DFT results

Na$_2$Si$_2$O$_5$ with an amorphous structure, reaction Na-O + H2 → Na-H + H-O of one molecule with one Na-O bond, for cleavage of one typical Na–O bond of length 2.23 Å, Na center bound to 5 O, departing O bound to 1 Si and 3 Na, angles at O of 97°, 97° and 134° to the bond; PBE0-D3(BJ) on r²SCAN+rVV10 geometries (remark: barely checked against measurements; a learned potential made the glass; other bonds change too; probably about 0.2 eV too low, to judge by coupled cluster on molecules; the search is unsure in glasses with a metal; the attacked bond doesn't fully break); reaction barrier measured from the free molecule and the empty glass 1.72 eV; energy barrier relative to the most stable pre-reaction complex at the bond 1.91 eV
HfSiO$_4$ with an amorphous structure, reaction Hf-O + CH3OH → Hf-OCH3 + H-O of one molecule with one Hf-O bond, scissile bond 2 Å, one site picked for a low-lying TS, Hf reaction center bound to 6 O, departing O bound to 1 Si and 1 Hf at 164° from the scissile bond; r²SCAN+rVV10 (remark: barely checked against measurements; a learned potential made the glass; other bonds change too; probably about 0.2 eV too low, to judge by coupled cluster on molecules; the search is unsure in glasses with a metal); reaction barrier measured from the free molecule and the empty glass -0.70 eV
GeSe with an amorphous structure, reaction Ge-Ge + NH3 → Ge-NH2 + H-Ge of one molecule with one Ge-Ge bond, at one 2.5 Å bond picked for a low transition state, with the attacked Ge bonded to 4 Ge, and the leaving Ge to 3 Se and 1 Ge at angles of 92°, 93° and 148° to the bond; r²SCAN on r²SCAN+rVV10 geometries (remark: barely checked against measurements; a learned potential made the glass; probably about 0.2 eV too low, to judge by coupled cluster on molecules; a higher saddle may lie on the way); reaction barrier measured from the free molecule and the empty glass 1.61 eV; energy barrier relative to the most stable pre-reaction complex at the bond 0.88 eV
amorphous Al3O3N, reaction Al-O + NH3 → Al-NH2 + H-O of one molecule with one Al-O bond, at one 1.78 Å bond picked for a low transition state and for a low product, with the attacked Al bonded to 4 O and 1 N, and the leaving O to 3 Al at angles of 131° and 134° to the bond; r²SCAN+rVV10 (remark: barely checked against measurements; a learned potential made the glass; other bonds change too; probably about 0.2 eV too low, to judge by coupled cluster on molecules; the search is unsure in glasses with a metal; the attacked bond doesn't fully break); reaction barrier measured from the free molecule and the empty glass 1.12 eV
Si(111) with a monolayer of H (one on each outermost Si atom), etch step (*Si)3SiH + Br(g) → (*Si)3Si• + HBr(g) (Br• taking H), cell area 1.15 nm²; r²SCAN+rVV10 (remark: this method missed its lab check on barriers; a barrierless path may exist; semilocal DFT tends to lower or remove radicals' barriers; the saddle may be that of another motion; without the halogen atom's spin-orbit coupling); relative TS energy (separated reactants = 0) -0.81 eV
hydrogenated amorphous silicon, with 10% H (modelled as H12Si108), reaction Si-Si + CH3OH → Si-OCH3 + H-Si of one molecule with one Si-Si bond, at one 2.36 Å bond picked as typical, with the attacked Si bonded to 4 Si, and the leaving Si to 4 Si at angles of 88°, 102° and 111° to the bond; r²SCAN on r²SCAN+rVV10 geometries (remark: barely checked against measurements; a learned potential made the glass; some cells of the glass have a lower form; probably about 0.2 eV too low, to judge by coupled cluster on molecules; the highest of 3 saddles); reaction barrier measured from the free molecule and the empty glass 3.33 eV
amorphous InGaZnO4, reaction Ga-O + NH3 → Ga-NH2 + H-O of one molecule with one Ga-O bond, at one 1.84 Å bond picked as typical, with the attacked Ga bonded to 4 O, and the leaving O to 2 Ga and 1 Zn at angles of 115° and 122° to the bond; rev-vdW-DF2 on r²SCAN+rVV10 geometries (remark: barely checked against measurements; a learned potential made the glass; other bonds change too; probably about 0.2 eV too low, to judge by coupled cluster on molecules; the search is unsure in glasses with a metal; the attacked bond doesn't fully break; includes a lasting rearrangement of the glass); reaction barrier measured from the free molecule and the empty glass 2.31 eV
GeO$_2$ with an amorphous structure, reaction Ge-O + HCl → Ge-Cl + H-O of one molecule with one Ge-O bond, attack on Ge bonded to 4 O, cleaving one typical 1.74 Å bond to O that bridges 2 Ge at 127°; PBE0-D3(BJ) on r²SCAN+rVV10 geometries (remark: barely checked against measurements; a learned potential made the glass; other bonds change too; probably about 0.2 eV too low, to judge by coupled cluster on molecules; the attacked bond doesn't fully break; a higher saddle may lie on the way); reaction barrier measured from the free molecule and the empty glass 0.77 eV; energy barrier relative to the most stable pre-reaction complex at the bond 1.17 eV
amorphous WO3, reaction W-O + HCl → W-Cl + H-O of one molecule with one W-O bond, at one 1.81 Å bond picked as typical, with the attacked W bonded to 4 O, and the leaving O to 2 W at an angle of 124° to the bond; r²SCAN on r²SCAN+rVV10 geometries (remark: barely checked against measurements; a learned potential made the glass; its cells are open ones, with large voids; probably about 0.2 eV too low, to judge by coupled cluster on molecules; the search is unsure in glasses with a metal; the attacked bond doesn't fully break); reaction barrier measured from the free molecule and the empty glass 0.73 eV; energy barrier relative to the most stable pre-reaction complex at the bond 1.04 eV
Si$_{44}$O$_{66}$ model of amorphous SiOₓ with x = 1.5, reaction Si-O + NH3 → Si-NH2 + H-O of one molecule with one Si-O bond, lowest of all such bonds tested; r²SCAN+rVV10 (remark: barely checked against measurements; the glass is a bond-switching model; probably about 0.2 eV too low, to judge by coupled cluster on molecules); reaction barrier measured from the free molecule and the empty glass 0.53 eV
α-cristobalite SiO$_2$(101) with 4.9 NH$_2$ per 100 Å², etch step (*O)3SiF + HF(g) + H2O(g) → (*O)2SiF2 + *OH + H2O(g) (HF breaking the Si-O back bond, with H2O as the proton's relay), cell area 1.63 nm²; rev-vdW-DF2//r²SCAN+rVV10 (remark: r2SCAN+rVV10 missed its lab check on barriers; the surface is metastable, as it has a lower form); relative TS energy (separated reactants = 0) 0.16 eV; backward activation energy E$_a$,b (adsorbed products as reference) 0.47 eV
ZrO$_2$ with an amorphous structure, reaction Zr-O + HBr → Zr-Br + H-O of one molecule with one Zr-O bond, for cleavage of one 1.96 Å bond selected for a low transition-state energy, where the attacked Zr has 6 O neighbors and the departing O has 2 Zr neighbors, with an Zr–O–Zr angle of 146°; r²SCAN+rVV10 (remark: barely checked against measurements; a learned potential made the glass; other bonds change too; probably about 0.2 eV too low, to judge by coupled cluster on molecules; the search is unsure in glasses with a metal); reaction barrier measured from the free molecule and the empty glass 1.22 eV
Si$_{0.5}$Ge$_{0.5}$(100)-(2×1) with one Cl per dimer atom, etch step (*Si)GeCl3 + Cl(g) → *Si• + GeCl4(g) (Cl• breaking the last Ge-Si back bond, from the Ge side; once the site has reacted with 2 Cl2), bonded neighbors of one Ge in the initial state: Cl (2.17 Å), Cl (2.17 Å), Cl (2.17 Å), Si (2.52 Å), lateral cell area 1.22 nm²; r²SCAN+rVV10 (remark: this method missed its lab check on barriers; includes the strain of a crowded layer; one random arrangement of the alloy; semilocal DFT tends to lower or remove radicals' barriers; without the halogen atom's spin-orbit coupling); transition-state energy vs. reactants at infinite separation 0.02 eV
amorphous SiC:H dielectric whose H atomic fraction is 42% (represented by Si$_{40}$C$_{44}$H$_{60}$), reaction Si-CH3 + H2S → Si-SH + CH4 of one molecule with one Si-CH3 bond, one 1.87 Å Si–C bond chosen for a low transition state, attacked Si bonded to 1 H and 3 C, leaving C bonded to 3 H and 1 Si at 107°, 112° and 114° to the bond; r²SCAN+rVV10 (remark: barely checked against measurements; the glass is a bond-switching model; probably about 0.2 eV too low, to judge by coupled cluster on molecules); reaction barrier measured from the free molecule and the empty glass 1.86 eV; energy barrier relative to the most stable pre-reaction complex at the bond 1.92 eV
GeSe$_2$ with an amorphous structure, reaction Se-Se + HCl → Se-Cl + H-Se of one molecule with one Se-Se bond, arithmetic mean across 3 typical bonds; rev-vdW-DF2 on r²SCAN+rVV10 geometries (remark: barely checked against measurements; a learned potential made the glass; probably about 0.2 eV too low, to judge by coupled cluster on molecules; many such bonds gave no path; at some sites the attacked bond doesn't fully break; at some sites the gap nearly closes, so one determinant may be unreliable); reaction barrier measured from the free molecule and the empty glass 1.19 eV; energy barrier relative to the most stable pre-reaction complex at the bond 1.59 eV
methyl-terminated OSG (SiCOH) with Me/Si ≈ 0.33 (Si$_{30}$C$_{10}$O$_{55}$H$_{30}$ cell), reaction Si-CH3 + H2S → Si-SH + CH4 of one molecule with one Si-CH3 bond, one representative site, d(Si–C) = 1.84 Å, attacked Si bound to 3 O + 1 C, leaving C to 3 H + 1 Si, ∠Si–C–X = 107°, 113°, 114°; PBE0-D3(BJ) on r²SCAN+rVV10 geometries (remark: barely checked against measurements; the glass is a bond-switching model; probably about 0.2 eV too low, to judge by coupled cluster on molecules); reaction barrier measured from the free molecule and the empty glass 2.27 eV; energy barrier relative to the most stable pre-reaction complex at the bond 2.72 eV
TeO$_2$ with an amorphous structure, reaction Te-O + HF → Te-F + H-O of one molecule with one Te-O bond, lowest of all such bonds tested; r²SCAN on r²SCAN+rVV10 geometries (remark: barely checked against measurements; a learned potential made the glass; probably about 0.2 eV too low, to judge by coupled cluster on molecules; the molecule may have easier ways to react); reaction barrier measured from the free molecule and the empty glass -0.07 eV
La$_2$Si$_2$O$_7$ with an amorphous structure, reaction Si-O + HF → Si-F + H-O of one molecule with one Si-O bond, lowest of all such bonds tested; PBE0-D3(BJ) on r²SCAN+rVV10 geometries (remark: barely checked against measurements; a learned potential made the glass; probably about 0.2 eV too low, to judge by coupled cluster on molecules; the search is unsure in glasses with a metal; the molecule may have easier ways to react; the attacked bond doesn't fully break); reaction barrier measured from the free molecule and the empty glass -0.45 eV
ZnSnO$_3$ with an amorphous structure, reaction Sn-O + NH3 → Sn-NH2 + H-O of one molecule with one Sn-O bond, for cleavage of one typical Sn–O bond of length 2.06 Å, Sn center bound to 6 O, departing O bound to 2 Zn and 2 Sn, angles at O of 91°, 98° and 104° to the bond; PBE0-D3(BJ) on r²SCAN+rVV10 geometries (remark: barely checked against measurements; a learned potential made the glass; other bonds change too; probably about 0.2 eV too low, to judge by coupled cluster on molecules; the search is unsure in glasses with a metal; the attacked bond doesn't fully break; includes a lasting rearrangement of the glass); reaction barrier measured from the free molecule and the empty glass 2.01 eV
amorphous Si$_3$N$_4$ functionalized with NH$_2$ (4.3/nm²) and NH (4.3/nm²), etch step (*N)2(*NH)SiF + HF(g) → (*N)(*NH)SiF2 + *NH (HF breaking the Si-N back bond (to *N)), cleavage of the 1.78 Å bond of the Si initially coordinated by F at 1.61 Å and N at 1.70, 1.78 and 1.82 Å, cell area 1.16 nm²; RPBE//r²SCAN+rVV10 (remark: r2SCAN+rVV10 missed its lab check on barriers; a higher saddle may lie on the way; its edge-sharing tetrahedra may be unusually reactive; one patch of a glass that a learned potential made; one site of one small amorphous model; the surface is metastable, as it has a lower form); relative TS energy (separated reactants = 0) 1.09 eV; reverse barrier 1.79 eV
amorphous Y2O3, reaction Y-O + H2 → Y-H + H-O of one molecule with one Y-O bond, at one 2.32 Å bond picked for a low transition state, with the attacked Y bonded to 6 O, and the leaving O to 3 Y at angles of 96° and 131° to the bond; r²SCAN on r²SCAN+rVV10 geometries (remark: barely checked against measurements; a learned potential made the glass; other bonds change too; probably about 0.2 eV too low, to judge by coupled cluster on molecules; the search is unsure in glasses with a metal); reaction barrier measured from the free molecule and the empty glass 0.37 eV
H-free amorphous silicon oxycarbide with 9 at.% C (Si$_{42}$C$_{10}$O$_{64}$ model), reaction Si-O + HBr → Si-Br + H-O of one molecule with one Si-O bond, single site chosen for a low-energy transition state: bond length 1.68 Å, Si under attack with 3 O and 1 C neighbors, departing O with 2 Si neighbors and a bond angle of 125°; r²SCAN+rVV10 (remark: barely checked against measurements; the glass is a bond-switching model; probably about 0.2 eV too low, to judge by coupled cluster on molecules); reaction barrier measured from the free molecule and the empty glass 0.11 eV; energy barrier relative to the most stable pre-reaction complex at the bond 0.62 eV
Si$_{28}$B$_6$P$_4$O$_{75}$ glass (a borophosphosilicate with Si, B and P in the atomic proportions 14:3:2), reaction Si-O + CH3OH → Si-OCH3 + H-O of one molecule with one Si-O bond, attack on Si bonded to 4 O, cleaving one typical 1.62 Å bond to O that bridges 2 Si at 143°; r²SCAN+rVV10 (remark: barely checked against measurements; the glass is a bond-switching model; probably about 0.2 eV too low, to judge by coupled cluster on molecules); reaction barrier measured from the free molecule and the empty glass 1.56 eV; energy barrier relative to the most stable pre-reaction complex at the bond 1.54 eV
Zn$_2$SiO$_4$ with an amorphous structure, reaction Zn-O + HF → Zn-F + H-O of one molecule with one Zn-O bond, for one 1.95 Å bond chosen as representative, with 4 O around the Zn under attack and 1 Si plus 2 Zn around the leaving O, at 109° and 135° to the bond; PBE0-D3(BJ) on r²SCAN+rVV10 geometries (remark: barely checked against measurements; a learned potential made the glass; other bonds change too; probably about 0.2 eV too low, to judge by coupled cluster on molecules; the search is unsure in glasses with a metal; the attacked bond doesn't fully break; a higher saddle may lie on the way); reaction barrier measured from the free molecule and the empty glass 0.85 eV